First-principles data

clean TiN(100), reaction triazole → C2H2N3* + H* (by N-H scission, with the H going to the surface's N; triazole = 1,2,4-triazole), 1.16 nm² supercell by r2SCAN+rVV10 => Bader partial charge on the reacting Ti atom in the transition-state structure 1.91 e, Bader partial charge on the reacting H atom in the transition-state structure 0.51 e
N dangling bond (backed by three Ga) near the interface of Si3N4 on GaN(1-100), 1.0 Å into the GaN from interface 2, total charge 0, reaction: N• + H2 → N-H + H by r2SCAN+rVV10 (remark: one path at one site in one model; the start was held apart, and is no minimum; a doubtful saddle; no saddle lies above both ends; more than one step, with one saddle converged; not checked against measurements) => ΔE‡ (forward) 0.00 eV
Ga2O3 in the amorphous phase, Ga atom (bonded to 5 O; 3.14 Å from the defect) at interstitial H (charge -1; as H on metal; nearest metals Ga at 1.5 Å, Ga at 2.7 Å, Ga at 2.9 Å, Ga at 3.1 Å and Ga at 3.4 Å) by LAK on r2SCAN geometries (remark: such values missed their lab check; a learned potential made the glass; usually not the lowest form at this charge) => nuclear quadrupole coupling constant C_Q of ⁷¹Ga -6.5 MHz
Si_ad on Si/Ti-terminated Ti5Si3(10-10) (Mn5Si3 type), ideal surface with the energetically preferred termination by DFT-PBEsol (remark: the same calculation in r2SCAN missed its lab check on pure metals' adatoms; a lower path may exist; a lower form of the defect may exist) => migration barrier across [001] 0.93 eV, activation energy for diffusion perpendicular to [001] (formation + migration), stoichiometric crystal at 300 °C 2.96 eV
interstitial H at the metastable form of the coincidence interface of NiAl(110) with N-terminated wurtzite AlN(000-1), areal solute density 1/0.93 nm⁻², commensurate 8:11 surface cells, θ = 12.4°, ε(AlN) = 3.7%, -2.7% by DFT (r2SCAN) (remark: not checked against measurements; an idealized interface, with no sites tried inside the AlN; the clean interface may be only metastable; the conductor would break within itself first; the fracture surfaces are metastable) => bulk-to-free-surface segregation energy of an interstitial solute, bulk NiAl to NiAl fracture surface (negative ⇒ segregation favoured) -1.50 eV
rutile TiO2 with 2 Y for Ti and 1 O vacancy in 16 formula units, lowest arrangement found, stress-free, space group P1, the ideal rutile cell's axes a ≤ b, single domain at 0 K and fixed strain by DFT (LDA) (remark: the same calculation in r2SCAN+rVV10 missed its lab check; the rutile cell is partly reconstructed; the rutile cell can't hold a distortion that may lower it; the cell is polar, so this may be a frozen ferroelectric's response; undoped rutile TiO2 comes out much too soft) => average static permittivity ⟨εs⟩ 94.6, static relative permittivity along the a axis 63.1, total (electronic + ionic) dielectric constant along b 57.6, total (ionic + electronic) dielectric constant in the c direction 163
gas-phase DEA reaction CH2Br + e⁻ → CHBr + H⁻ by r2SCAN-D4//ωB97X-D3(BJ) (remark: not checked against measurements; a ground state's spin is unsure) => thermodynamic threshold energy at 0 K 3.74 eV
gas-phase ligand-exchange reaction SiCl4 + AlH(CH3)2 → SiHCl3 + Al(CH3)2Cl by transition-state theory with Eckart tunneling on ωB97M-V//ωB97X-D3(BJ) (remark: not checked against measurements; overstated, as the saddle lies below the reactants) => log10 of the high-pressure-limit rate constant (cm³ molecule⁻¹ s⁻¹) at 100 °C -15.1, log10 of the high-pressure-limit rate constant (cm³ molecule⁻¹ s⁻¹) at 200 °C -15.1, log10 of the high-pressure-limit rate constant (cm³ molecule⁻¹ s⁻¹) at 300 °C -15.0, log10 of the high-pressure-limit rate constant (cm³ molecule⁻¹ s⁻¹) at 400 °C -14.9